Relaxed structures from a DFT study of interstitial O near the interface of amorphous HfO2 on amorphous In3GaZn2O8

They can include metastable forms and reference structures, such as a clean host or a free molecule. Learned potentials proposed many of the starting structures, and made any amorphous part.

A periodic cell (Ga10Hf40In30O161Zn20), relaxed in r2SCAN:
261
Lattice="11 0 0 0 11 0 0 0 26.6804" pbc="T T T"
O 4.337 5.72 0.329
In 1.76 9.255 0.283
O 5.037 0.007 0.529
O 3.504 8.241 0.732
Ga 0.899 4.066 0.778
In 9.614 1.855 0.925
O 10.635 5.419 1.011
Zn 5.061 1.873 1.094
O 0.46 7.793 1.137
Zn 6.924 7.389 1.433
O 6.99 5.296 1.472
O 7.404 9.621 1.486
O 8.885 7.342 1.564
In 9.615 9.413 1.796
O 0.594 2.602 1.927
O 0.707 10.217 1.909
In 1.886 0.949 2.006
O 2.008 5.014 2.038
In 4.887 9.498 1.971
In 3.683 6.478 2.135
Zn 7.223 0.414 2.234
In 8.899 5.274 2.334
O 3.58 2.147 2.437
Ga 0.758 6.422 2.422
O 9.233 0.425 2.476
O 6.444 2.268 2.498
Zn 5.953 4.109 2.531
O 9.15 3.208 2.749
O 5.399 7.597 2.769
O 3.137 10.39 2.937
Zn 3.05 3.772 3.347
O 2.132 7.326 3.304
O 4.614 5.009 3.52
O 5.803 10.71 3.541
O 10.52 5.922 3.696
In 1.54 9.233 3.707
Zn 4.253 0.836 3.837
O 10.265 9.089 3.887
Zn 7.769 2.417 3.961
In 10.998 3.387 3.982
O 7.901 5.625 4.242
O 0.703 1.274 4.257
In 9.958 0.128 4.514
In 5.785 6.583 4.679
In 9.253 7.374 4.687
O 1.859 3.907 4.834
O 7.295 8.099 4.887
O 8.022 0.691 4.954
In 6.651 9.95 5.324
O 3.507 1.354 5.482
O 9.792 3.639 5.641
O 7.05 3.096 5.666
O 3.852 6.914 5.691
O 1.854 9.283 5.761
Ga 8.094 4.647 5.853
In 1.546 1.207 6.224
In 2.616 5.271 6.223
O 4.749 9.718 6.331
O 6.325 5.507 6.375
O 10.678 0.056 6.519
Ga 3.364 8.472 6.533
O 9.903 7.958 6.565
Ga 4.259 0.422 6.898
Zn 5.5 3.596 6.869
In 7.632 1.439 6.961
Zn 0.331 9.187 6.98
O 7.465 10.363 7.211
O 5.569 1.581 7.415
O 8.833 5.325 7.438
O 3.825 4.235 7.507
O 1.015 5.547 7.468
In 10.581 3.99 7.666
O 2.73 0.319 7.891
O 0.857 2.277 7.927
Ga 9.148 7.063 7.943
O 9.081 2.333 8.089
Zn 6.367 6.067 8.179
O 2.856 8.1 8.275
In 10.322 0.585 8.561
O 6.338 4.084 8.806
O 7.539 7.561 8.754
O 0.505 9.766 8.866
Zn 1.47 6.732 8.97
In 7.03 9.684 9.098
O 10.417 7.027 9.288
Zn 5.418 1.318 9.423
Zn 2.136 1.95 9.356
In 2.645 9.815 9.511
In 4.314 4.466 9.558
O 4.969 10.385 9.593
O 7.287 1.197 9.707
O 9.06 10.03 9.733
In 8.019 3.359 9.755
O 10.048 4.249 9.799
O 5.274 6.434 9.822
O 3.99 2.448 9.892
O 2.648 5.65 10.234
Ga 10.518 8.801 10.258
O 10.439 1.205 10.518
O 2.317 0.463 10.739
O 1.341 8.013 10.715
Ga 9.804 5.912 10.782
In 7.011 7.068 11.004
In 3.753 7.211 11.084
O 1.655 2.969 11.194
O 8.007 5.263 11.169
O 6.647 9.099 11.171
In 8.537 0.565 11.251
O 9.169 7.665 11.336
In 10.608 3.037 11.588
O 3.544 9.164 11.602
Ga 5.15 10.135 11.563
O 8.498 2.694 11.769
Zn 0.77 0.389 11.851
In 3.562 1.926 11.937
O 4.054 4.081 12.093
In 2.031 4.799 12.112
O 10.812 9.696 12.081
O 5.435 0.894 12.233
O 10.87 5.246 12.185
O 5.385 6.773 12.534
In 1.347 8.349 12.793
Zn 8.057 4.218 12.902
O 8.077 10.705 13.046
In 9.134 8.8 13.104
O 10.815 1.513 13.153
O 2.581 6.594 13.207
Ga 4.986 5.112 13.258
O 2.602 0.999 13.571
O 5.208 9.859 13.68
O 6.399 4.098 13.788
O 10.71 7.51 13.887
O 1.226 3.935 13.966
Zn 5.866 8.05 13.98
O 7.719 7.7 14.062
Hf 6.362 0.423 14.218
Zn 3.379 10.372 14.335
O 9.194 4.607 14.418
Hf 10.974 5.593 14.387
Zn 9.768 0.727 14.669
Hf 1.175 2.037 14.693
O 2.238 8.774 14.688
O 4.32 5.298 14.999
O 5.196 1.93 15.084
Hf 3.14 6.986 15.345
O 8.078 0.428 15.404
O 0.473 10.953 15.38
Zn 8.289 6.712 15.556
O 10.418 2.435 15.664
O 4.896 7.977 15.669
Hf 5.819 3.89 15.759
O 1.485 5.923 15.847
O 2.45 2.385 16.233
O 5.851 10.77 16.183
O 9.994 5.955 16.274
O 3.108 10.73 16.287
O 7.48 2.797 16.376
Hf 9.243 3.87 16.442
O 6.964 5.439 16.372
Hf 1.356 9.745 16.658
Hf 4.342 1.208 16.848
O 7.64 7.941 17.041
Hf 5.814 8.94 17.199
Hf 7.794 0.914 17.326
O 4.661 3.397 17.334
O 2.52 7.838 17.305
O 10.803 8.294 17.366
O 0.127 4.108 17.606
Hf 0.636 6.42 17.665
O 9.49 10.681 17.662
Hf 2.013 3.314 17.922
O 8.604 4.63 18.243
O 5.953 1.276 18.323
O 9.239 2.071 18.261
Hf 7.066 6.025 18.334
Hf 9.045 8.807 18.329
O 5.298 7.397 18.422
O 4.488 9.908 18.525
O 7.23 10.021 18.514
O 1.297 10.659 18.473
O 3.366 1.878 18.675
O 2.174 5.191 18.713
O 0.895 2.122 19.12
Hf 10.489 0.555 19.237
O 5.939 4.838 19.318
Hf 3.56 8.152 19.312
Hf 5.244 3.003 19.429
Hf 10.041 3.665 19.446
O 10.66 5.868 19.509
O 8.351 7.176 19.473
O 1.446 7.723 19.722
O 10.001 9.479 20.008
Hf 5.916 10.698 20.038
Hf 2.516 0.655 20.081
O 6.833 2.504 20.511
Hf 1.498 5.782 20.631
O 3.584 6.606 20.634
O 4.535 1.035 20.728
O 9.84 1.926 20.718
O 2.741 9.686 20.718
O 8.758 4.5 20.792
O 5.137 9.056 20.935
O 0.654 0.167 21.003
O 0.506 3.977 21.024
O 4.232 3.671 21.099
Hf 9.284 6.362 21.139
Hf 0.711 9.072 21.197
O 7.39 10.737 21.346
O 2.309 1.902 21.713
O 0.084 6.972 21.89
Hf 7.476 3.518 22.028
O 8.024 7.675 22.017
Hf 0.334 2.138 22.086
Hf 4.337 5.449 22.136
O 6.346 5.233 22.256
O 2.236 5.616 22.522
Hf 4.155 2.126 22.647
Hf 3.943 9.114 22.584
Hf 8.24 9.584 22.621
O 1.995 8.535 22.801
O 10.257 9.404 22.809
O 4.191 0.014 23.11
O 8.69 5.376 23.181
O 4.885 7.319 23.238
O 6.189 2.364 23.26
O 8.889 2.625 23.286
O 4.05 4.046 23.601
Hf 7.042 6.71 23.614
O 0.634 0.672 23.725
O 0.442 3.25 23.813
Hf 1.359 6.859 23.828
O 7.149 8.776 24.137
O 8.644 10.922 24.245
O 3.237 1.83 24.557
Hf 9.693 4.179 24.561
Hf 7.526 1.665 24.675
Hf 10.54 10.25 24.705
O 3.786 9.161 24.846
O 6.128 0.184 24.945
O 10.923 5.923 24.88
O 5.837 5.779 25.032
O 2.841 6.284 25.015
O 0.634 8.509 25.246
Hf 4.128 0.096 25.266
Hf 1.185 1.916 25.263
O 8.341 6.979 25.279
O 8.089 3.35 25.598
Hf 3.888 4.295 25.576
Hf 4.507 7.354 25.638
O 8.615 5.682 25.903
Hf 7.314 9.871 26.064
O 10.846 0.621 26.188
O 10.64 3.177 26.222
O 5.306 3.122 26.344
O 2.213 3.497 26.295
Zn 6.766 4.591 26.35
O 9.356 9.228 26.26
Hf 10.117 7.12 26.402
O 2.386 0.295 26.5
O 6.07 8.278 26.546
O 7.926 0.886 26.662

A periodic cell (Ga10Hf40In30O161Zn20), relaxed in r2SCAN:
261
Lattice="11 0 0 0 11 0 0 0 26.6804" pbc="T T T"
In 1.742 9.266 0.207
O 4.424 5.879 0.309
O 4.933 0.325 0.699
Ga 0.867 4.08 0.713
O 3.462 8.286 0.78
O 10.491 5.368 0.868
In 9.688 1.847 0.967
Zn 4.908 2.155 1.141
O 0.563 7.697 1.069
O 7.296 9.597 1.347
O 7.078 5.346 1.425
Zn 7.011 7.455 1.568
O 8.986 7.399 1.67
In 9.557 9.473 1.796
O 0.598 2.611 1.888
O 1.976 5.066 1.941
In 4.871 9.605 1.899
O 0.675 10.187 1.875
Zn 7.097 0.515 1.964
In 1.892 0.94 1.99
In 3.682 6.569 2.11
In 8.934 5.234 2.347
Ga 0.785 6.442 2.438
O 9.137 0.42 2.475
O 3.498 2.228 2.512
O 6.414 2.374 2.5
Zn 6.002 4.226 2.522
O 5.421 7.681 2.724
O 9.168 3.178 2.787
O 3.112 10.43 2.963
Zn 3.027 3.882 3.336
O 2.134 7.332 3.352
O 4.614 5.098 3.47
O 5.816 10.784 3.488
O 10.539 5.902 3.664
In 1.526 9.253 3.695
Zn 4.255 0.886 3.831
O 10.262 9.113 3.887
Zn 7.715 2.383 3.95
In 0 3.384 4.004
O 7.907 5.64 4.227
O 0.67 1.282 4.255
In 9.923 0.141 4.512
In 9.247 7.387 4.642
In 5.768 6.641 4.674
O 1.839 4.008 4.805
O 7.294 8.14 4.825
O 8.01 0.716 4.984
In 6.636 9.994 5.269
O 3.481 1.365 5.484
O 7.043 3.111 5.676
O 9.795 3.673 5.653
O 3.846 6.949 5.686
Ga 8.089 4.657 5.848
O 1.833 9.328 5.759
In 1.53 1.134 6.226
In 2.605 5.312 6.234
O 4.739 9.739 6.293
O 6.324 5.543 6.351
O 10.644 0.042 6.518
O 9.894 7.925 6.539
Ga 3.347 8.508 6.522
Ga 4.255 0.435 6.889
Zn 5.494 3.614 6.856
In 7.614 1.444 6.982
Zn 0.299 9.173 6.972
O 7.423 10.363 7.194
O 5.55 1.599 7.416
O 3.828 4.268 7.495
O 8.806 5.31 7.459
O 1.005 5.548 7.485
In 10.576 3.985 7.669
O 2.731 0.301 7.892
O 0.849 2.256 7.915
Ga 9.139 7.05 7.932
O 9.077 2.335 8.093
Zn 6.356 6.071 8.168
O 2.841 8.107 8.258
In 10.311 0.586 8.562
O 7.533 7.561 8.746
O 6.327 4.094 8.798
O 0.487 9.763 8.857
Zn 1.462 6.739 8.978
In 7.014 9.676 9.081
Zn 2.124 1.945 9.349
O 10.403 7.031 9.283
Zn 5.402 1.319 9.42
In 2.63 9.807 9.513
In 4.306 4.47 9.552
O 4.961 10.385 9.59
O 7.273 1.215 9.696
O 9.04 10.034 9.726
In 8.011 3.372 9.751
O 10.047 4.248 9.802
O 5.266 6.44 9.817
O 3.974 2.453 9.884
O 2.642 5.653 10.236
Ga 10.499 8.803 10.251
O 10.425 1.199 10.522
O 2.304 0.46 10.736
O 1.331 8.019 10.707
Ga 9.8 5.912 10.781
In 7.005 7.067 10.995
In 3.752 7.207 11.093
In 8.515 0.568 11.242
O 1.644 2.966 11.19
O 8.002 5.263 11.167
O 6.638 9.096 11.163
O 9.162 7.666 11.334
In 10.598 3.033 11.59
O 3.538 9.162 11.602
Ga 5.143 10.135 11.556
O 8.487 2.696 11.767
Zn 0.758 0.387 11.852
In 3.55 1.926 11.931
O 4.045 4.077 12.093
In 2.021 4.795 12.11
O 10.802 9.693 12.079
O 5.426 0.894 12.227
O 10.861 5.245 12.187
O 5.382 6.764 12.531
In 1.335 8.343 12.789
Zn 8.053 4.218 12.904
O 8.062 10.705 13.039
In 9.126 8.801 13.102
O 10.81 1.511 13.159
O 2.574 6.591 13.203
Ga 4.98 5.104 13.259
O 2.598 1.001 13.571
O 5.204 9.859 13.679
O 6.393 4.091 13.787
O 10.702 7.504 13.89
O 1.221 3.93 13.963
Zn 5.862 8.048 13.968
O 7.715 7.696 14.056
Hf 6.357 0.423 14.212
Zn 3.373 10.372 14.329
O 9.183 4.609 14.427
Hf 10.967 5.586 14.392
Zn 9.766 0.731 14.678
Hf 1.173 2.035 14.698
O 2.232 8.774 14.681
O 4.317 5.293 15.002
O 5.191 1.931 15.085
Hf 3.128 6.981 15.342
O 8.072 0.428 15.401
O 0.47 10.953 15.388
Zn 8.292 6.701 15.542
O 10.415 2.444 15.667
O 4.888 7.971 15.654
Hf 5.814 3.885 15.759
O 1.48 5.907 15.848
O 2.449 2.385 16.241
O 5.847 10.774 16.183
O 9.992 5.948 16.285
O 3.107 10.734 16.284
O 7.475 2.793 16.386
O 6.978 5.424 16.369
Hf 9.238 3.87 16.46
Hf 1.363 9.737 16.657
Hf 4.34 1.212 16.85
O 7.63 7.935 17.021
Hf 5.801 8.933 17.179
Hf 7.784 0.912 17.326
O 4.662 3.393 17.339
O 2.508 7.825 17.285
O 10.8 8.295 17.367
O 0.129 4.104 17.621
Hf 0.651 6.426 17.672
O 9.478 10.684 17.657
Hf 2.017 3.319 17.928
O 5.95 1.27 18.34
O 9.243 2.074 18.256
O 8.599 4.623 18.273
Hf 7.057 6.02 18.323
Hf 9.03 8.806 18.305
O 5.298 7.383 18.411
O 4.47 9.889 18.506
O 7.212 10.007 18.491
O 1.287 10.648 18.474
O 3.373 1.883 18.686
O 2.186 5.192 18.725
O 0.906 2.113 19.124
Hf 10.486 0.559 19.224
O 5.932 4.834 19.308
Hf 5.246 3.001 19.45
Hf 3.596 8.126 19.353
Hf 10.046 3.664 19.458
O 10.667 5.871 19.513
O 8.344 7.179 19.451
O 1.468 7.709 19.717
O 9.963 9.474 20.008
Hf 5.884 10.657 20.017
Hf 2.519 0.653 20.077
O 6.849 2.544 20.526
O 4.542 1.009 20.742
O 9.853 1.924 20.712
Hf 1.503 5.777 20.652
O 3.593 6.573 20.684
O 2.729 9.691 20.719
O 8.806 4.503 20.856
O 5.091 9.003 20.893
O 0.651 0.165 20.99
O 0.546 3.96 21.013
Hf 9.272 6.386 21.116
O 4.271 3.661 21.151
Hf 0.7 9.072 21.159
O 7.381 10.741 21.283
O 2.345 1.858 21.739
O 0.061 6.957 21.887
Hf 7.455 3.555 22.044
O 8.008 7.673 22.009
Hf 0.364 2.121 22.068
Hf 4.33 5.407 22.201
O 6.353 5.296 22.253
Hf 8.269 9.598 22.54
O 2.218 5.636 22.564
Hf 3.883 9.112 22.58
Hf 4.187 2.04 22.716
O 1.926 8.504 22.743
O 10.265 9.42 22.78
O 4.36 10.928 23.152
O 6.213 2.426 23.297
O 8.92 2.642 23.274
O 8.69 5.429 23.261
O 4.878 7.426 23.305
O 3.966 3.979 23.63
O 0.62 0.676 23.713
Hf 7.071 6.711 23.676
O 0.518 3.244 23.782
Hf 1.311 6.896 23.835
O 7.239 8.796 24.068
O 8.632 10.96 24.231
Hf 9.8 4.132 24.489
O 3.272 1.669 24.572
Hf 7.558 1.774 24.736
Hf 10.512 10.267 24.681
O 3.38 9.147 24.798
O 5.69 5.724 24.898
O 10.779 5.966 24.889
O 6.167 0.355 25.007
O 2.801 6.359 25.05
O 0.556 8.483 25.229
Hf 1.275 1.847 25.264
Hf 4.213 10.928 25.393
O 8.113 3.603 25.53
Hf 3.885 4.425 25.571
O 8.139 6.69 25.611
Hf 4.495 7.472 25.589
Hf 7.323 9.856 25.916
O 10.886 0.568 26.188
O 10.658 3.11 26.154
O 7.082 7.547 26.205
O 5.437 9.185 26.171
O 9.359 9.191 26.244
O 2.222 3.523 26.251
Zn 6.731 4.728 26.307
O 5.306 3.277 26.357
Hf 10.128 7.181 26.429
O 2.391 0.301 26.541
O 7.986 0.993 26.676

A periodic cell (Ga10Hf40In30O161Zn20), relaxed in r2SCAN:
261
Lattice="11 0 0 0 11 0 0 0 26.6804" pbc="T T T"
O 7.921 0.879 0.005
O 4.335 5.713 0.339
In 1.762 9.257 0.3
O 5.035 0 0.548
Ga 0.903 4.061 0.79
O 3.504 8.235 0.75
In 9.617 1.849 0.933
O 10.644 5.417 1.023
Zn 5.054 1.87 1.097
O 0.464 7.79 1.151
Zn 6.93 7.392 1.449
O 6.984 5.293 1.487
O 7.417 9.606 1.499
O 8.893 7.336 1.586
In 9.632 9.408 1.815
O 0.592 2.601 1.94
O 0.725 10.203 1.944
In 1.88 0.943 2.048
In 4.885 9.491 1.989
O 2.008 4.999 2.068
In 3.688 6.466 2.145
Zn 7.23 0.406 2.224
In 8.899 5.27 2.335
O 3.577 2.145 2.445
Ga 0.763 6.419 2.433
O 9.244 0.419 2.491
O 6.428 2.254 2.518
Zn 5.954 4.101 2.548
O 9.144 3.204 2.756
O 5.4 7.589 2.788
O 3.149 10.385 2.979
O 2.142 7.31 3.323
Zn 3.049 3.762 3.375
O 4.611 5.001 3.54
O 5.824 10.697 3.554
O 10.533 5.9 3.709
Zn 4.291 0.847 3.83
In 1.571 9.216 3.76
O 10.29 9.082 3.911
Zn 7.774 2.39 3.962
In 10.992 3.406 3.98
O 7.911 5.626 4.243
O 0.717 1.282 4.256
In 9.983 0.126 4.531
In 5.79 6.577 4.691
In 9.264 7.367 4.698
O 1.863 3.852 4.886
O 7.302 8.086 4.916
O 8.046 0.677 4.97
In 6.667 9.943 5.343
O 3.539 1.376 5.47
O 7.063 3.079 5.663
O 9.802 3.643 5.654
Ga 8.098 4.636 5.844
O 3.878 6.893 5.76
O 1.883 9.182 5.824
In 1.571 1.337 6.216
In 2.628 5.251 6.247
O 6.327 5.471 6.366
O 4.761 9.714 6.361
O 10.732 0.092 6.533
O 9.904 7.991 6.567
Ga 3.407 8.444 6.618
Ga 4.268 0.43 6.886
Zn 5.504 3.577 6.863
In 7.648 1.437 6.971
Zn 0.334 9.215 6.989
O 7.484 10.363 7.227
O 5.584 1.571 7.425
O 8.826 5.359 7.423
O 3.824 4.191 7.52
O 1.013 5.575 7.463
In 10.564 4.021 7.683
O 2.725 0.368 7.857
O 0.867 2.334 7.942
Ga 9.141 7.102 7.94
O 9.09 2.336 8.103
Zn 6.448 6.037 8.163
O 2.97 8.1 8.421
In 10.35 0.601 8.576
O 6.367 4.054 8.799
O 7.542 7.584 8.756
O 0.538 9.763 8.887
Zn 1.416 6.716 8.993
In 7.047 9.707 9.12
O 10.399 7.04 9.288
Zn 5.43 1.325 9.435
Zn 2.114 2.05 9.399
In 2.656 9.942 9.479
In 4.355 4.449 9.566
O 4.946 10.401 9.6
O 7.297 1.172 9.729
O 9.089 10.042 9.743
In 8.033 3.347 9.78
O 10.041 4.266 9.809
O 5.332 6.4 9.767
O 4 2.449 9.912
O 2.678 5.646 10.198
Ga 10.529 8.801 10.282
O 10.456 1.238 10.528
In 3.752 7.354 10.715
O 2.302 0.525 10.75
Ga 9.793 5.929 10.794
O 1.308 7.924 10.752
In 6.994 7.074 11.046
O 1.655 3.02 11.192
O 7.996 5.274 11.178
O 6.605 9.098 11.154
In 8.572 0.574 11.274
O 9.157 7.68 11.342
In 10.618 3.066 11.638
O 3.499 9.175 11.579
Ga 5.121 10.146 11.583
O 8.504 2.704 11.791
Zn 0.771 0.394 11.877
In 3.561 1.956 11.965
O 4.047 4.094 12.098
In 2.044 4.857 12.093
O 10.826 9.694 12.081
O 5.426 0.906 12.238
O 10.869 5.267 12.184
O 5.249 6.823 12.467
In 1.357 8.34 12.811
Zn 8.088 4.25 12.923
O 8.057 10.684 13.039
In 9.124 8.798 13.122
O 10.796 1.507 13.169
Ga 4.98 5.16 13.23
O 2.294 6.5 13.429
O 2.589 0.999 13.575
O 5.182 9.864 13.665
O 6.405 4.161 13.764
O 1.209 3.908 13.946
O 10.677 7.559 13.936
O 7.667 7.654 13.999
Zn 5.81 8.037 13.953
Hf 6.354 0.42 14.217
O 9.251 4.639 14.413
Hf 0.056 5.64 14.398
Zn 3.369 10.38 14.362
Zn 9.768 0.729 14.706
Hf 1.169 2.045 14.705
O 2.244 8.781 14.714
O 4.331 5.32 14.986
O 5.206 1.948 15.064
O 8.069 0.416 15.405
Hf 3.113 6.967 15.386
O 0.468 10.951 15.391
Zn 8.299 6.725 15.521
O 10.414 2.433 15.69
Hf 5.833 3.907 15.734
O 4.88 7.984 15.665
O 1.508 5.854 15.949
O 2.455 2.414 16.235
O 5.827 10.777 16.171
O 10.011 5.982 16.279
O 3.096 10.761 16.306
O 7.498 2.807 16.353
Hf 9.254 3.902 16.429
O 6.989 5.444 16.36
Hf 1.353 9.751 16.669
Hf 4.342 1.242 16.839
O 7.638 7.952 17.022
Hf 5.804 8.942 17.188
Hf 7.792 0.93 17.326
O 4.695 3.407 17.32
O 2.51 7.846 17.329
O 10.799 8.309 17.381
O 0.099 4.107 17.631
Hf 0.618 6.435 17.704
O 9.486 10.69 17.664
Hf 1.984 3.326 17.928
O 8.597 4.632 18.244
O 5.949 1.285 18.319
O 9.215 2.063 18.296
Hf 7.067 6.029 18.325
Hf 9.032 8.817 18.327
O 5.293 7.399 18.415
O 4.485 9.903 18.532
O 7.221 10.029 18.508
O 1.291 10.664 18.486
O 3.361 1.904 18.676
O 2.164 5.181 18.749
O 0.884 2.121 19.131
Hf 10.476 0.553 19.252
O 5.939 4.849 19.321
Hf 3.558 8.152 19.319
Hf 5.244 3.015 19.426
Hf 10.021 3.661 19.459
O 10.647 5.866 19.531
O 8.345 7.182 19.47
O 1.435 7.716 19.734
O 9.992 9.482 20.013
Hf 5.909 10.697 20.036
Hf 2.51 0.66 20.076
O 6.823 2.505 20.518
O 3.579 6.611 20.65
O 4.527 1.031 20.728
O 9.832 1.924 20.74
Hf 1.488 5.777 20.653
O 2.735 9.687 20.722
O 8.741 4.506 20.802
O 5.132 9.054 20.94
O 0.652 0.168 21.013
O 0.492 3.975 21.042
O 4.235 3.671 21.106
Hf 9.274 6.367 21.144
Hf 0.706 9.073 21.203
O 7.38 10.731 21.352
O 2.307 1.903 21.717
O 0.074 6.971 21.907
Hf 7.469 3.512 22.038
O 8.014 7.677 22.026
Hf 0.334 2.136 22.096
Hf 4.335 5.447 22.143
O 6.344 5.229 22.271
O 2.235 5.614 22.538
Hf 4.152 2.122 22.649
Hf 3.939 9.112 22.587
Hf 8.233 9.585 22.632
O 1.99 8.535 22.807
O 10.25 9.406 22.818
O 4.191 0.01 23.12
O 8.688 5.376 23.197
O 4.883 7.32 23.25
O 6.185 2.358 23.273
O 8.88 2.624 23.303
O 4.047 4.042 23.607
Hf 7.042 6.706 23.626
O 0.635 0.667 23.74
O 0.437 3.243 23.828
Hf 1.357 6.861 23.839
O 7.153 8.771 24.154
O 8.64 10.921 24.263
O 3.235 1.826 24.566
Hf 9.691 4.175 24.573
Hf 7.519 1.664 24.692
Hf 10.539 10.246 24.715
O 10.921 5.921 24.891
O 3.782 9.158 24.858
O 6.126 0.179 24.964
O 5.834 5.776 25.044
O 2.839 6.283 25.028
Hf 4.126 0.091 25.277
Hf 1.187 1.91 25.278
O 8.336 6.974 25.301
O 0.635 8.507 25.26
O 8.091 3.344 25.62
Hf 3.888 4.291 25.581
Hf 4.504 7.352 25.648
O 8.616 5.677 25.924
Hf 7.317 9.863 26.076
O 10.846 0.613 26.203
O 10.642 3.172 26.235
O 5.308 3.116 26.349
O 2.215 3.496 26.305
O 9.36 9.222 26.275
Zn 6.765 4.59 26.362
Hf 10.121 7.118 26.411
O 2.388 0.293 26.517
O 6.067 8.274 26.562
